BEEF-vdW run on Fe₄NiAl₅(110) surface (P4/mmm, #123), 6.1 Å slab finished: density of states within about 0.2 eV of the Fermi energy = 1.073 states/eV per atom, maximum atom-resolved spin moment = 1.872 μ_B